Computed values

V₂ThSrO₈ in I4̄m2 by r2SCAN → clamped-ion permittivity ε_∞ computed with the r2SCAN functional 3.88